First-principles data

Task: estimate the DFT-PBEsol result for the band of the Si-O stretch of OH bonded to Si (mixed with the bend of OH bonded to Si; motion of the slab's own bonds; 5 modes per cell) at the reacting site before the step Y-O-H* + HfCl4 → Y-O-HfCl3* + HCl (earlier: YCp3 binds at O-H and loses Cp as CpH, then H2O replaces the grafted group's Cp with OH, releasing CpH (twice)) on α-cristobalite SiO2(101) with 4.9 single silanols per nm² (1.6 nm² cell) (remark: one OH had gained or lost an atom beforehand, which the equation doesn't show).
Answer: avg. bond length (stretching bonds) 1.639 Å

Q: What does r2SCAN+rVV10 give for the band of the antisymmetric Hf-O stretch of O bonded to three Hf (mixed with the antisymmetric Hf-O stretch of O bonded to two Hf; skeletal bend at Hf bonded to seven O; one mode per cell) at the reacting site after the step HfCl3* → HfCl2* + Cl* (earlier: HfCl4 dissociates at its bond to Cl) on bare monoclinic HfO2(-111) (1.3 nm² cell) (remark: the product may have lower forms)?
A: The avg. bond length (stretching bonds) is 2.047 Å and the Cartesian force constant of the bonded pair projected onto the bond axis is 8.4 eV/Å².

Q: What does rev-vdW-DF2 give for the band of the O-H stretch of OH bonded to two Zr (one mode per cell) at the reacting site after the step O-H* + HfCl4 → O-HfCl3* + HCl on hydroxylated m-ZrO2(-111) with 4.5 bridging OH/nm² (lateral cell size 1.3 nm²) (remark: the product may have lower forms)?
A: The avg. bond length (stretching bonds) is 0.978 Å.

Q: What does r2SCAN+rVV10 give for the band of the Mo-C stretch of C bonded to three Mo, O and W (the lower in wavenumber of 2 such; one mode per cell) at the reacting site after the step W(CO)6 → W(CO)5* + CO* on clean Mo(110) surface (lateral cell size 1.1 nm²) (remark: the product may have lower forms)?
A: The avg. bond length (stretching bonds) is 2.279 Å, the Cartesian force constant of the bonded pair projected onto the bond axis is 3.6 eV/Å² and the share of the assigned vibration in the band is 33 %.

Q: What does rev-vdW-DF2 give for the band of the antisymmetric C-H stretch of CH3 bonded to Si (2 modes per cell) at the reacting site after the step SiH3CH3(g) → SiH2CH3* + H* (at two bonded surface atoms (bare Ge and bare Ge)) on Si(110) covered with hydrogen except at the reacting site (lateral cell size 1.3 nm²) (remark: the product may have lower forms)?
A: The avg. bond length (stretching bonds) is 1.102 Å.

Q: What does r2SCAN+rVV10 give for the band of the symmetric Rh-O stretch of O bonded to three Rh (2 modes per cell) at the reacting site after the step O2 → O* + O* (O2 dissociates at its O-O bond) on clean Rh(111) surface (lateral cell size 1.0 nm²) (remark: the product may have lower forms)?
A: The avg. bond length (stretching bonds) is 1.980 Å and the Cartesian force constant of the bonded pair projected onto the bond axis is 8.8 eV/Å².

Task: estimate the DFT-PBEsol result for the band of the Si-O stretch of OH bonded to Si (mixed with the bend of OH bonded to Si; motion of the slab's own bonds; the lower in wavenumber of 2 such; 2 modes per cell) at the reacting site before the step O-H* + Hf(NMe2)4 → O-Hf(NMe2)3* + HNMe2 on Si0.5Ge0.5(100) with OH on the Si atom and H on the Ge atom of every dimer, alternating sides along the row (lateral cell size 1.2 nm²) (remark: one random arrangement of the alloy).
Answer: avg. bond length (stretching bonds) 1.670 Å

Q: What does rev-vdW-DF2 give for the band of the O-H stretch of OH bonded to Ga (the higher in wavenumber of 2 such; one mode per cell) at the reacting site after the step O-H* + SiMe3(NMe2) → O-SiMe3* + HNMe2 on GaAs(110) passivated with one OH group on every outermost Ga and one H atom on every outermost As (lateral cell size 1.4 nm²) (remark: the product may have lower forms)?
A: The avg. bond length (stretching bonds) is 0.974 Å.

Task: estimate the r2SCAN+rVV10 result for the band of the Ir-O stretch of O bonded to Ir and Mo (2 modes per cell) at the reacting site before the step MoO2Cl* → MoO2* + Cl* (earlier: MoO2Cl2 dissociates at its bond to Cl) on clean Ir(111) surface (lateral cell size 1.0 nm²).
Answer: avg. bond length (stretching bonds) 2.120 Å and Cartesian force constant of the bonded pair projected onto the bond axis 5.6 eV/Å²

Task: estimate the rev-vdW-DF2 result for the band of the C-H stretch of CH3 bonded to N (the higher in wavenumber of 2 such; 2 modes per cell) at the reacting site after the step SiMe3(NMe2) → SiMe3* + NMe2* on pristine Ge(100) in the p(2×2) asymmetric-dimer structure (lateral cell size 1.3 nm²) (remark: the product may have lower forms).
Answer: avg. bond length (stretching bonds) 1.108 Å

Task: estimate the r2SCAN+rVV10 result for the band of the O-H stretch of OH bonded to two La (one mode per cell) at the reacting site after the step O-H* + HfCl4 → O-HfCl3* + HCl on (0001)-oriented hexagonal La2O3 with a hydroxylated surface (OH coverage: 10.0 nm⁻²) (lateral cell size 1.2 nm²) (remark: one of several forms of this termination; the product may have lower forms).
Answer: avg. bond length (stretching bonds) 0.961 Å and Cartesian force constant of the bonded pair projected onto the bond axis 50.4 eV/Å²

Q: What does DFT-PBEsol give for the band of the symmetric C-H stretch of CH2 bonded to two C (mixed with the C-H stretch of CH2 bonded to two C; one mode per cell) at the reacting site after the step Ru(chd)(CO)3 → Ru(chd)(CO)2* + CO (chd = 1,3-cyclohexadiene) on β-Si3N4(0001) (NH2: 6.0 nm⁻², NH: 6.0 nm⁻²) (lateral cell size 1.5 nm²) (remark: the product may have lower forms)?
A: The avg. bond length (stretching bonds) is 1.110 Å.

Q: What does rev-vdW-DF2 give for the band of the Al-O stretch of OH bonded to two Al (3 modes per cell) at the reacting site after the step O-H* + HfBr4 → O-HfBr3* + HBr on hydroxylated α-Al2O3(0001) slab bearing 15.3 bridging OH per square nanometer of surface (lateral cell size 1.4 nm²) (remark: the product may have lower forms)?
A: The avg. bond length (stretching bonds) is 1.809 Å.

Q: What does DFT-PBEsol give for the band of the symmetric C-H stretch of CH3 bonded to N (one mode per cell) at the reacting site after the step SiMe3(NMe2) → SiMe3* + NMe2* on ruthenium(0001) carrying a quarter monolayer of oxygen in hcp hollows, (2×2) (lateral cell size 1.0 nm²) (remark: the product may have lower forms)?
A: The avg. bond length (stretching bonds) is 1.108 Å.

Task: estimate the DFT-PBEsol result for the band of the Si-H stretch of SiH bonded to two Ge and Si (one mode per cell) at the reacting site after the step AsH3(g) → AsH2* + H* (at the two atoms of one dimer (bare Si and bare Si)) on clean Si0.25Ge0.75(001) with the 2×1 reconstruction (lateral cell size 2.5 nm²) (remark: the product may have lower forms).
Answer: avg. bond length (stretching bonds) 1.507 Å

Q: What does DFT-PBEsol give for the band of the symmetric Mo-O stretch of O bonded to Ga and Mo (mixed with the Ga-O stretch of O bonded to Ga and Mo; one mode per cell) at the reacting site after the step O-H* + O-MoO2Cl* → (O)2MoO2* + HCl (earlier: MoO2Cl2 binds at O-H and loses Cl as HCl) on a-InGaZnO4 with 6.9 surface OH sites per nm² (lateral cell size 1.2 nm²) (remark: one small patch, and a learned potential made the glass; the product may have lower forms)?
A: The avg. bond length (stretching bonds) is 1.843 Å.